| crystal | space group | theory | remark | ΔH_f [eV per atom] |
|---|---|---|---|---|
| AlBSb₂ | C2/m | r2SCAN+rVV10 | doubtful: it includes the strain energy of another functional's geometry | 0.34 |
| ScAl₅N₆ | P3m1 | PET-OMat-S (machine-learned potential) | - | -1.45 |